When Li₂CaMgC₄N₂ (Cm) is calculated with r²SCAN, the total magnetic moment per atom is 0.00 μB/atom.
We ran r²SCAN on LuCo₄B₄ (P4₂2₁2) (remark: the magnetic order is undecided) and found that its total magnetic moment per atom is 0.00 μB/atom.
We ran r²SCAN on NaReO₃ (P1̄) and found that its density ρ is 6.76 g/cc, its energy relative to competing phases is 129 meV per atom and its cohesion energy is 5.17 eV atom⁻¹.
We ran r²SCAN on Sc₃Ni₂As₂ (R3̄m) and found that its ΔEf is -1.00 eV atom⁻¹.
We ran HSE on KMgBi (P4/nmm) and found that its ΔEf is -0.59 eV atom⁻¹.
When ZrNi₄Sn (F4̄3m) is calculated with GGA-PBEsol, the calculated bandgap is 0.00 eV.
When CaRh₂Si₂ (I4/mmm) is calculated with r²SCAN, the ΔEf is -1.05 eV atom⁻¹.
When RbRuBrF₅ (P1̄) is calculated with r2SCAN+rVV10, the density ρ is 4.09 g/cc, the energy relative to competing phases is 43 meV per atom and the cohesion energy is 3.78 eV atom⁻¹.
We ran r2SCAN+U on Ba₈Mn₁₃Pd₃O₄₀ (P2/m) and found that its calculated bandgap is 1.21 eV.
When ScMgNiAl (C2/m) is calculated with r²SCAN, the total magnetic moment per atom is 0.00 μB/atom.
We ran r2SCAN+rVV10 on SnGeS₃ (P2₁/c) and found that its ΔEf is -0.45 eV atom⁻¹.
We ran r2SCAN+D4 on Zr₃Te₂ (I4/mmm) and found that its total magnetic moment per atom is 0.00 μB/atom.
When CuMg₄O₅ (C2/m) is calculated with r2SCAN+rVV10, the density ρ is 4.30 g/cc, the energy relative to competing phases is 31 meV per atom and the cohesion energy is 5.11 eV atom⁻¹.
We ran r²SCAN on ZrNb₂Fe₃C (I4₁/amd) and found that its largest atomic magnetic moment is 2.67 μB, its saturation magnetic polarisation Js is 0.69 T, its magnitude of the spin polarization at the Fermi level is 11 % and its magnetic energy difference ΔE = E_other − EFM (lowest-energy other order) is 184.2 meV per magnetic atom.
When Li2CoFeO4 (P2/m) is calculated with r²SCAN, the ΔEf is -1.79 eV atom⁻¹.
When Cs₃CoO₃I (P2₁) is calculated with r2SCAN+U+rVV10, the total magnetic moment per atom is 0.00 μB/atom.